Calculated properties

Formula, System, Functional, E_form [eV]
orthorhombic InLiS2, "neutral vacant sulfur site, S-rich", r2SCAN+rVV10, 2.5